Calculated properties

r2SCAN with a full core hole gives a hydroxyl's O at interstitial H (charge +1) in a-InGaZnO (In:Ga:Zn = 2:2:1) (remark: such values missed their lab check; a learned potential made the glass; some sites include a lasting rearrangement of the glass) a centroid of the O K-edge absorption (over 528 to 548 eV, with 1 eV broadening, calibrated to ZnO's measured peak, mean over 16 sites) of 539.43 eV, a centroid of the O K-edge absorption (over 528 to 548 eV, with 1 eV broadening, calibrated to ZnO's measured peak, lowest of 16 sites) of 538.98 eV, a centroid of the O K-edge absorption (over 528 to 548 eV, with 1 eV broadening, calibrated to ZnO's measured peak, highest of 16 sites) of 540.16 eV, a scatter (1σ) of the centroid of the O K-edge absorption (over 16 sites) of 0.33 eV, a centroid of the O K-edge absorption (over 528 to 548 eV, with 1 eV broadening, calibrated to ZnO's measured peak, mean over the 3 sites where it's bonded to 1 Ga and 1 Zn) of 539.44 eV and a centroid of the O K-edge absorption (over 528 to 548 eV, with 1 eV broadening, calibrated to ZnO's measured peak, mean over the 3 sites where it's bonded to 1 In and 1 Ga) of 539.77 eV.

r2SCAN on r2SCAN+rVV10 geometries predicts that a Si atom (in C4H13N2Si; bonded to H and 2 N, and to O of the surface) of the adsorbed product of the step O-H* + SiH(NMe2)3 → O-SiH(NMe2)2* + HNMe2 on hydroxylated alpha-phase Al2O3 (0001) with 15.3 × 10¹⁴ bridging OH groups per cm² (at a coverage of 0.73/nm²) (remark: the product may have lower forms) has a Bader charge of Si (ground state) of 3.01 e, a Bader charge of Si (with the core hole, counting its charge) of 2.83 e and an adsorbate's gain of Bader electrons with the core hole (which overstates the charge transfer) of 0.28.

optB88-vdW//rev-vdW-DF2 predicts that SiClF adsorbed on Si-terminated C49-TiSi2(021) (axes a < c < b) (remark: the same calculation in rev-vdW-DF2 missed its lab check) has a formation energy (against HF(g), SiH4(g), HCl(g) and H2(g)) of -2.71 eV.

transition-state theory on optB88-vdW//r2SCAN+rVV10 predicts that (cyclopentadienyl)tris(dimethylamido)hafnium adsorbed on a full inhibitor layer of butanethiol (bound by BuSH → C4H9S* + ½ H2; 5.7 per nm²) on bare (0001) face of ruthenium (1.57 nm² periodic slab, gas held at 10 Pa) (remark: not checked against measurements; with estimated vibrations) has a log10 of the equilibrium fractional coverage by the intact molecule, ignoring reactions (250 °C) of -7.4.

DD-RSH-CAM gives the Hf_Mo defect in 2H-MoSe2 a lowest stable charge of -2 e.

r2SCAN predicts that As on Si's site next to interstitial H in alpha-quartz SiO2 (P3221) (net spin 1 μB at charge -1 and 0 μB at charge -2, in a metastable form at charge -1) (remark: one charge is never the lowest (negative U); the pair isn't bound at some charges; such barriers missed their lab check, and real ones can be far lower) has a classical capture barrier from the configuration-coordinate curves (electron capture at charge -1) of 0.06 eV, a Marcus capture barrier (electron capture at charge -1) of 0.05 eV and a Marcus capture barrier (hole capture at charge -2) of 1.89 eV.

optB88-vdW//rev-vdW-DF2 gives Co(CO)4(g) + SiH2Cl2(g) → CoSi(s) + 4 CO(g) + 2 HCl(g) (remark: this method missed its lab check, putting depositions too far uphill) an electronic reaction energy of 2.80 eV, a reaction free energy with each gas at 1 bar (200 °C) of 0.17 eV, a reaction free energy with each gas at 1 bar (300 °C) of -0.33 eV and a reaction free energy with each gas at 1 bar (400 °C) of -0.83 eV.

transition-state theory on optB88-vdW//r2SCAN+rVV10 (no better than guessing on published processes) predicts that the initial uptake of MoCl5 after the inhibitor diethyl disulfide (100 Pa; a layer with a one-molecule gap in each cell wherever it stays) on bare Mo(110) versus amorphous Si3N4 with 4.3 NH2 and 4.3 NH per nm² (10 Pa precursor partial pressure) (remark: r2SCAN+rVV10 missed its lab check on sticking probabilities; first steps on ideal surfaces, not a film's selectivity; one patch of a glass that a learned potential made; the slab has a lower form; this approach missed its lab check on selectivity; uptake on Mo(110) is rough; uptake on Si3N4 may be too high) has a log10 of the uptake rate on Mo(110) over that on Si3N4 (250 °C) of 0.0, a log10 of the uptake rate on Mo(110) over that on Si3N4 (400 °C) of 0.0 and a log10 of the uptake rate on Mo(110) over that on Si3N4 (550 °C) of 0.4.

HSE06 gives an O vacancy with added 2 F near the interface of amorphous SiO2 on amorphous InGaZnO4 (3.1 Å into the amorphous InGaZnO4 from interface 2) (remark: one site in one model) a net spin moment (charge state 0) of 0.00 μB.

r2SCAN gives F at the Σ75 (3 -4 0)/(2 -11 10) 52.2° asymmetric GB in CsCl-type NiAl (lowest-energy decoration found, 3.25 solute atoms per nm²) (remark: the solute changed the boundary's structure; a lower structure may exist) a shortest F-Al distance of 1.76 Å and a mean Voronoi volume of the F solute atoms of 13.2 Å³.

DD-PBE0 on r2SCAN geometries gives an extra La atom in amorphous SiO2 with one OH group to six Si (charge +1, Fermi level at mid-gap, mean over cells' lowest sites) (remark: not checked against measurements; the glass is a bond-switching model) a solution energy (against a free La atom) of -8.30 eV.

LDA on r2SCAN+rVV10 geometries predicts that a free-standing (0001) film of 6 cation layers cut from layered hexagonal (P63/mmc) ZnO (indexing cell: 3.4 × 3.4 × 4.4 Å, adsorbates: none) (remark: not checked against measurements) has a surface energy (mean of both faces) of 0.7 J/m2, an energy relative to the bulk wurtzite (P63mc) phase of 260.9 meV per cation, an energy of the crystal that it was cut from relative to the bulk wurtzite (P63mc) phase of 123.7 meV per cation and a magnitude of the difference between its faces' vacuum levels of 0.01 eV.

PBEsol ΔSCF on r2SCAN+rVV10 geometries gives a surface Zn atom (bonded to 3 O, and to I of the adsorbate; 0.8 Å below the adsorbate-free surface's top heavy atom) beside reacted SiH2I2 (split into SiH2 (on O), I (on Zn) and I (on In)) on amorphous InGaZnO4 with 6.9 OH per nm² (coverage 0.86 per nm²) (remark: its lab check passed, but had no case like this; one small patch, and a learned potential made the glass; the surface is metastable, as it has a lower form; other products may be lower) a core-level Zn 2p3/2 binding-energy shift (relative to the substrate's own line) of 0.51 eV.

PBEsol gives anti-site disordering in orthorhombic NiSi (Pnma, No. 62) (S_LRO = 0.75, versus 1 for the ordered crystal and 0 for random site occupancy) (remark: the lattice partly rebuilt itself on relaxing; a cell changed shape, which a film might not allow; not fully relaxed) a root-mean-square displacement of the atoms from their lattice sites of 0.48 Å and a largest principal strain against the perfect crystal at equal volume (in any cell, uncertain by up to 2 points) of 10.2 %.

RPBE//r2SCAN+rVV10 predicts that the reaction In* + NbCl5(g) → [1 Nb in In's place, with 2 Cl adsorbed]* + InCl3(g) at a top In atom (originally bonded to 5 O) on clean bixbyite In2O3(111) (1.78 nm² surface cell) (remark: not checked against measurements) has a reaction energy of the conversion of -3.29 eV.

optB88-vdW//rev-vdW-DF2 predicts that the step Al(acac)I_ads → Al(acac)_ads + I_ads on the Al/Sc-terminated Al3Sc(111) slab (acac: acetylacetonate) (remark: the same calculation in rev-vdW-DF2 missed its lab check) has an activation barrier from the adsorbed reactant of 0.39 eV.